With r2SCAN ΔSCF on r2SCAN+rVV10 geometries, we obtain for a surface Mo atom (bonded to 10 Mo, and to Cl and Hf of the adsorbate; 0.1 Å below the adsorbate-free surface's top heavy atom) beside reacted HfCp2Cl2 (split into C10H9ClHf (on Mo), H (on Mo) and Cl (on Mo)) on clean (110) surface of molybdenum (coverage 0.89 per nm²) (remark: its lab check passed, but had no case like this; other products may be lower) a core-level Mo 3d5/2 binding energy (from the Fermi level, calibrated to one measured line) of 227.51 eV, a core-level Mo 3d5/2 binding-energy shift (relative to the substrate's own line) of -0.39 eV, an initial-state part of the Mo 3d5/2 shift (relative to the substrate's own line) of -0.30 eV and a final-state (screening) part of the Mo 3d5/2 shift (relative to the substrate's own line) of -0.09 eV.